DFT results

* rutile SnO2 (space group P4_2/mnm, tetragonal), S incorporated on the O sublattice neighboring an O-site vacancy, in the lowest form on its migration path: HSE06 (remark: a rival form or path lies close; not checked against measurements) relaxation volume in charge state +2 with the Fermi level at the valence band maximum 12.0 Å3, trace of the relaxation volume tensor for q = +2, E_F at the CBM 29.6 Å3